Simulation summary

Task: estimate the DFT-PBE result for ordered Mg0.5Cd0.5Te [P3m1, #156].
Answer: cell length a 4.643 Å, unit-cell parameter c 7.577 Å, mass density 4.600 g/cc, nearest-neighbor distance averaged over all atoms 2.833 Å, smallest first-neighbour distance of magnesium 2.823 Å and distance from magnesium to the furthest atom in its first coordination sphere 2.827 Å